- monoclinic SrCs3Br5 (space group C2/c), compare: mixture: DFT-LDA volume in LDA 38.49 Å³ per atom, formation energy in LDA -1.939 eV per atom
- tetragonal SnIrBaF (space group P4/nmm): r2SCAN meta-GGA volume 23 Å³ per atom